DFT results

[DFT-LDA] rhombohedral NiPdSi4 in R-3m: volume = 14.2 A^3/atom
[SevenNet-l3i5 (machine-learned potential)] hexagonal RhPtLa2P2 in P-6m2: volume = 21.1 A^3/atom
[GGA-PBEsol] tetragonal HgNa2SiTe4 in I-42m: volume = 34.8 A^3/atom
[SOGGA] rhombohedral Ti2B in R-3m: volume = 13.7 A^3/atom
[rigid-ion Morse (force field)] orthorhombic Zn2MgO3 in Immm: volume = 9.2 A^3/atom
[GGA-PBEsol] rhombohedral ZnPb2MgTe4 in R3m: volume = 36.8 A^3/atom
[PET-OMAD-S (machine-learned potential)] rhombohedral Sn6CSi3 in R3m: volume = 24.1 A^3/atom
[GGA-PBEsol] rhombohedral MnCaSiCO6 in R3: volume = 11.8 A^3/atom
[TM] tetragonal GaInPt5 in P4/mmm: volume = 16.2 A^3/atom
[r²SCAN+D3(BJ)-ATM] monoclinic Zr2Hf2S5Te3 in Pm: volume = 26.4 A^3/atom
[r²SCAN] monoclinic Al2Cs2P2S in C2/m, ε_biax = +1% in the (001) plane: volume = 28.4 A^3/atom
[GGA-PBEsol] Y3PdAg2 in P4/mmm: volume = 22.2 A^3/atom